Computed values

Compound & Case & Method & Result \\
\hline
the second transition state in the aqueous cleavage of the Si-H bond of Si(OH)-H on an edge of a ten-atom cage cut from silicon and capped with H, as on a (100) face (a cluster model of silicon) by HF & 3 further explicit waters, etchant at 1 mol/L, associative path; at this point: Si-H breaks and H transfer & B3LYP-D4/C-PCM & Si(central)–H(leaving) bond length 1.817 Å; abs(ν_imag) 808 cm⁻¹ \\
gas-phase oxidative addition Ru(cymene) + SiH4 → RuH(cymene)(SiH3) & cymene: p-cymene & ωB97X-D3(BJ) & r(Si···H) in the product (cleaved bond) 2.30 Å; Mayer bond order (MBO) of the cleaved Si–H bond in the product 0.14; Ru-Si distance in the product (new bond) 2.18 Å; Mayer bond order (MBO) of the newly formed Ru–Si bond in the product 1.21; Ru-H distance in the product (new bond) 1.61 Å; Mayer bond order (MBO) of the newly formed Ru–H bond in the product 0.80 \\
first transition state in the aqueous cleavage of the Si-H bond of SiH(SiH3)2-H (a cluster model of silicon) by water (helped by ethylenediamine) & 3 further explicit waters, etchant at 1 mol/L, associative path; at this point: Si-O forms & B3LYP-D4/C-PCM & Si(central)–H(leaving) bond length 1.488 Å; abs(ν_imag) 97 cm⁻¹; Si···O distance for the bond being formed 2.215 Å; forming bond–leaving group bond angle 79 ° \\
second transition state in the aqueous oxidation of the Si-H bond of Si-H on the dimer of a nine-atom cage cut from Si(100) and capped with H (a cluster model of silicon) by HO2⁻ & 3 further explicit waters, etchant at 1 mol/L, multistep oxidation; at this point: H-O forms, Si-H breaks, O-O breaks and H transfer & B3LYP-D4/C-PCM & Si(central)–H(leaving) bond length 1.587 Å; abs(ν_imag) 676 cm⁻¹ \\
gaseous SiH3(iBu) & - & PBE0-D3(BJ) & interatomic distance between the central silicon atom and the hydrogen atom of the ligand 1.487 Å; interatomic distance between the central silicon atom and the carbon atom of the ligand 1.878 Å; q_IAO of the central Si 0.62 e; q(Si) of the central atom from Bader analysis 2.71 e \\
transition state of the gas-phase ligand exchange MoH2Cp2 + SiH3N(CH3)2 → MoH(N(CH3)2)Cp2 + SiH4 & S = 0 pathway & ωB97X-D3(BJ) & incipient Si–H bond distance 1.62 Å; BO_Mayer(Si–H) of the forming bond 0.67 \\
gas-phase reaction SiHCl3 + N2H4 → SiCl3NHNH2 + H2 & - & ωB97X-D3(BJ) & r(Si–H) of the reacting bond in the first reactant 1.47 Å; MBO(Si–H) for the reacting bond in the first reactant 0.94; q(Si) (Hirshfeld, reactant 1) 0.35 e; r(H-N) for the reacting bond of reactant 2 1.02 Å; H-N Mayer BO (reacting bond, reactant 2) 0.99 \\
gaseous SiH(NHtBu) & name: (tert-butylamido)hydridosilicon & ωB97X-D3(BJ) & Si–H distance (center to ligand) 1.531 Å; Si–N distance 1.707 Å; angle between the Si–H and Si–N bonds 93 ° \\
first transition state in the aqueous oxidation of the Si-H bond of Si(GeH3)(OH)2-H (a cluster model of SiGe) by HO2⁻ & 3 further explicit waters, etchant at 1 mol/L, multistep oxidation; at this point: Si-O forms & B3LYP-D4/C-PCM & Si(central)–H(leaving) bond length 1.501 Å; abs(ν_imag) 106 cm⁻¹; Si···O distance for the bond being formed 2.351 Å; forming bond–leaving group bond angle 177 ° \\
reactant complex of the gas-phase oxidative addition Ir(EtCp) + SiH2Cl2 → IrH(SiHCl2)(EtCp) & triplet electronic state & ωB97X-D3(BJ) & length of the Si–H bond that is cleaved in the reaction 1.48 Å; Mayer bond order (MBO) of the Si–H bond cleaved during the reaction 0.90; d(Ir–Si) for the bond formed by the reaction 2.54 Å; Mayer bond order for the iridium–silicon bond established in the course of the reaction 0.57; d(Ir–H) for the bond formed by the reaction 2.91 Å; Mayer bond order for the iridium–hydrogen bond established in the course of the reaction 0.03 \\
third transition state in the aqueous cleavage of the Si-H bond of SiHF2-H by HF2⁻ & 3 further explicit waters, etchant at 1 mol/L, associative path; at this point: Si-H breaks and H transfer & B3LYP-D4/C-PCM & Si(central)–H(leaving) bond length 1.673 Å; abs(ν_imag) 655 cm⁻¹ \\
first transition state in the aqueous oxidation of the Si-H bond of Si(OSiH3)3-H (a cluster model of silicon's native oxide) by peracetic acid with HF & 3 further explicit waters, etchant at 1 mol/L, its parts already together, multistep oxidation; at this point: Si-O forms and H transfer & B3LYP-D4/C-PCM & Si(central)–H(leaving) bond length 1.472 Å; abs(ν_imag) 333 cm⁻¹; Si···O distance for the bond being formed 2.085 Å; forming bond–leaving group bond angle 74 ° \\